DFT results

- C10H10N2O3 [#2]: r²SCAN+rVV10 elastic tensor component C11 51.7 GPa, elastic tensor component C12 13.0 GPa, elastic tensor component C13 14.3 GPa, elastic tensor component C22 20.0 GPa, elastic tensor component C23 20.9 GPa, elastic tensor component C33 69.4 GPa
- CsMo2O2(PO4)(P2O7) [#13]: r²SCAN+U calculated minimum direct energy gap 2.59 eV
- SrSc4S6 [Cmcm]: r2SCAN ρλ along the worst axis 189 ×10⁻¹⁶ Ω m²
- Gd3Ag3Ge2Si [P-62m]: r2SCAN nearest-neighbour Ag–Si distance 2.74 Å, nearest-neighbour Ag–Ge distance 2.77 Å, nearest-neighbour Gd–Si distance 2.98 Å
- XeF3 [P21/c]: HSE06 calculated minimum direct energy gap 4.72 eV, calculated fundamental gap including spin–orbit effects 4.26 eV, calculated minimum direct band gap with spin-orbit coupling 4.30 eV
- CuC5NH5Cl3 [#2]: HSE06 calculated minimum direct energy gap 2.71 eV
- MnHf(AsO4)2 [#119]: r²SCAN+U elastic tensor component C11 273 GPa, elastic tensor component C12 64.7 GPa, elastic tensor component C13 120 GPa, elastic tensor component C33 380 GPa, elastic tensor component C44 75.0 GPa, elastic tensor component C66 33.4 GPa
- TiCrSi [P-62m]: r2SCAN unscreened Drude ħω_p 1.49 eV, smallest principal Drude plasma energy ħω_p 1.14 eV, lowest volume plasmon energy Ep 19.69 eV, solar absorptivity of the opaque material 45 %, visible light transmittance of a 10 nm film 19 %, width of the photon-energy range with hyperbolic dispersion 0.00 eV
- WFe4Al3 [P4/mmm]: r2SCAN average Bader charge of W 0.14 e, average Bader charge of Fe -1.14 e, average Bader charge of Al 1.47 e
- C15H15BrN2O3 [P-1]: r²SCAN+rVV10 shifted to the HSE06 gap refractive index at 589 nm for light polarized at 33° to a 1.62, refractive index for 589 nm light polarised at an angle of 47° to the b-axis 1.80, principal refractive index at 589 nm (axis inclined 44° to c) 2.04
- Na3Bi2InS6 [C2/m]: r2SCAN E(VB) − E(VB−1) 0.24 eV
- Ti4Rh3Pt2 [C2/m]: r2SCAN incompressibility 195 GPa
- HfAu2 [I4/mmm]: r2SCAN net spin moment μS from a spin-orbit calculation 0.11 μB per formula unit
- RbAtF2 [#166]: r²SCAN shifted to the HSE06 gap ordinary refractive index at 589 nm 1.60, index of refraction along c at a wavelength of 589 nm 1.76
- Y2Zn12Ga5 [#166]: r2SCAN nearest-neighbour spacing d(Ga–Ga) 2.49 Å, nearest-neighbour spacing d(Zn–Zn) 2.53 Å, nearest-neighbour Zn–Ga distance 2.58 Å, nearest-neighbour Y–Ga distance 2.98 Å
- FeNb3Se8S2 [#6]: r²SCAN+rVV10 magnetic moment per atom 0.0 μ_B/atom
- Cs2PbNp3S8 [#160]: HSE06 calculated minimum direct energy gap 2.32 eV
- CaAu4InGa2 [#166]: r2SCAN electronic DOS at the Fermi energy 0.36 per eV per atom
- Nb5Cu [#123]: r2SCAN optical dielectric constant (real part, 633 nm) -8.4, imaginary part of the dielectric function at 633 nm 24
- Ba4BiAsI2 [#10]: r²SCAN+rVV10 4s-projected electron count per As site in the occupied bands 1.8, As 4s-band center vs. VBM (occupied states) -8.68 eV, 4p-projected electron count per As site in the occupied bands 5.0, As 4p-band center vs. VBM (occupied states) -0.73 eV, 5p-projected electron count per I site in the occupied bands 5.7, I 5p-band center vs. VBM (occupied states) -3.93 eV
- InGaF4 [#15]: r2SCAN incompressibility 40 GPa
- BaGdB12 [#123]: r2SCAN volume 10 A^3/atom
- Ir2Zn [#12]: r2SCAN density of states at the Fermi level with spin-orbit coupling 0.80 per eV per atom, E_coh (SOC) 4.85 eV per atom
- C11H13N5 [#15]: r²SCAN+rVV10 hole effective mass along a direction 3° from [10−1] 2.3 m₀, effective mass of holes at 23° to the bc-plane normal 4.7 m₀, effective mass of holes in the b direction 5.8 m₀
- GeTeCl [#2]: r²SCAN+rVV10 shifted to the HSE06 gap calculated optical absorption onset relative to Eg 0.46 eV, direct absorption onset at α = 10 μm⁻¹ 1.11 eV, direct optical absorption coefficient α at λ = 589 nm 27 per μm, ideal solar cell efficiency η (thickness L = 0.5 μm, direct absorption) 12.4 %
- HfTi2TaN4 [P2/m]: r2SCAN average Bader charge of Hf 2.08 e, average Bader charge of Ti 1.78 e, average Bader charge of Ta 2.00 e, average Bader charge of N -1.91 e
- KCuCdS2 [#13]: r²SCAN+rVV10 shifted to the HSE06 gap direct absorption onset at α = 1 μm⁻¹ 3.97 eV, calculated optical absorption onset relative to Eg 0.77 eV, direct absorption onset at α = 10 μm⁻¹ 4.24 eV, direct optical absorption coefficient α at λ = 589 nm 0.00 per μm, ideal solar cell efficiency η (thickness L = 0.5 μm, direct absorption) 0.1 %
- RhPtCu [P3m1]: r2SCAN volume-specific absorption cross-section σ_abs/V of a small sphere in H₂O (400–700 nm) 12 μm²/μm³, volume-specific absorption cross-section σ_abs/V of a small sphere in H₂O (700–1350 nm) 2.4 μm²/μm³
- L12 YbTl3: r2SCAN ΔEf -0.3 eV per atom [lab value: formation enthalpy -26.21 kcal/mol, or -0.2841 eV/atom (AuCu3 type, 298 K, DTA)]
- Na4Ga3Si3O12Br [#218]: HSE06 calculated minimum direct energy gap 5.69 eV, calculated fundamental gap including spin–orbit effects 5.59 eV
- C6H6O5S [#14]: r²SCAN+rVV10 2p-projected electron count per C site in the occupied bands 2.5, C 2p-band center vs. VBM (occupied states) -5.07 eV, 1s-projected electron count per H site in the occupied bands 0.6, H 1s-band center vs. VBM (occupied states) -6.50 eV, 2p-projected electron count per O site in the occupied bands 4.7, O 2p-band center vs. VBM (occupied states) -3.75 eV
- Pt5Al [C2/m]: r2SCAN average Bader charge of Pt -0.44 e, average Bader charge of Al 2.21 e